Calculated properties

When Nb2Fe3Al (space group P63/mmc) is calculated with r2SCAN, the states at the Fermi level per eV per atom of its element (Nb 4d) is 1.20, the states at the Fermi level per eV per atom of its element (Fe 3d) is 0.69 and the states at the Fermi level per eV per atom of its element (Al 3p) is 0.25.

We ran r2SCAN on CaLaCo2 intermetallic (space group Amm2) and found that its states at the Fermi level per eV per atom of its element (Ca 3d) is 0.19, its states at the Fermi level per eV per atom of its element (La 5d) is 0.37, its states at the Fermi level per eV per atom of its element (La 4f) is 0.052 and its states at the Fermi level per eV per atom of its element (Co 3d) is 0.39.

We ran r2SCAN on Cr5RuRh6 intermetallic (space group Immm) and found that its states at the Fermi level per eV per atom of its element (Cr 3d) is 0.85, its states at the Fermi level per eV per atom of its element (Ru 4d) is 0.73 and its states at the Fermi level per eV per atom of its element (Rh 4d) is 0.67.

We ran r2SCAN on the lanthanum palladium germanide La5Pd2Ge5 (space group C2/m) and found that its states at the Fermi level per eV per atom of its element (La 5d) is 0.41, its states at the Fermi level per eV per atom of its element (La 4f) is 0.076, its states at the Fermi level per eV per atom of its element (Pd 4d) is 0.24, its states at the Fermi level per eV per atom of its element (Ge 4s) is 0.052 and its states at the Fermi level per eV per atom of its element (Ge 4p) is 0.53.

We ran r2SCAN on Zr6CuAu (space group Pm-3) and found that its states at the Fermi level per eV per atom of its element (Zr 4d) is 1.34, its states at the Fermi level per eV per atom of its element (Cu 3d) is 0.19 and its states at the Fermi level per eV per atom of its element (Au 5d) is 0.14.

We ran r2SCAN on the lanthanum cobalt phosphide LaCo8P5 (space group Pmmn) and found that its states at the Fermi level per eV per atom of its element (La 5d) is 0.22, its states at the Fermi level per eV per atom of its element (La 4f) is 0.070, its states at the Fermi level per eV per atom of its element (Co 3d) is 0.56 and its states at the Fermi level per eV per atom of its element (P 3p) is 0.13.

When MnTi3(PO4)6 (space group R3) is calculated with r2SCAN+U, the states at the Fermi level per eV per atom of its element (Mn 3d) is 0.032, the states at the Fermi level per eV per atom of its element (Ti 3d) is 0.018, the states at the Fermi level per eV per atom of its element (P 3p) is 0.003 and the states at the Fermi level per eV per atom of its element (O 2p) is 0.35.

When Ca3Mg4Zn4 intermetallic (space group Immm) is calculated with r2SCAN, the states at the Fermi level per eV per atom of its element (Ca 3d) is 0.76 and the states at the Fermi level per eV per atom of its element (Zn 3d) is 0.005.

When Ba2RhPt intermetallic (space group R3m) is calculated with r2SCAN+rVV10, the states at the Fermi level per eV per atom of its element (Ba 5d) is 0.27, the states at the Fermi level per eV per atom of its element (Rh 4d) is 0.16 and the states at the Fermi level per eV per atom of its element (Pt 5d) is 0.078.

When the titanium aluminum silicide Ti20Al3Si9 (space group Pm) is calculated with r2SCAN, the states at the Fermi level per eV per atom of its element (Ti 3d) is 0.74, the states at the Fermi level per eV per atom of its element (Al 3p) is 0.14 and the states at the Fermi level per eV per atom of its element (Si 3p) is 0.077.

We ran r2SCAN on the scandium zirconium tin nitride Sc4Zr2Sn3N3 (space group C2/c) and found that its states at the Fermi level per eV per atom of its element (Sc 3d) is 0.38, its states at the Fermi level per eV per atom of its element (Zr 4d) is 0.63, its states at the Fermi level per eV per atom of its element (Sn 5s) is 0.025, its states at the Fermi level per eV per atom of its element (Sn 5p) is 0.24 and its states at the Fermi level per eV per atom of its element (N 2p) is 0.046.

We ran r2SCAN on the scandium palladium oxide Sc3PdO (space group Cmcm) and found that its states at the Fermi level per eV per atom of its element (Sc 3d) is 1.00, its states at the Fermi level per eV per atom of its element (Pd 4d) is 0.18 and its states at the Fermi level per eV per atom of its element (O 2p) is 0.031.